Simulation summary

At the r2SCAN level, an In atom (bonded to 6 O at 2.15 to 2.24 Å) in amorphous-phase InGaZnO₄ (defect-free quenched configuration #7) (remark: such values missed their lab check, which had only other elements; a learned potential made the glass) shows a quadrupole coupling constant C_Q of ¹¹⁵In of 90 MHz and an asymmetry ηQ of the quadrupole coupling tensor of 0.78.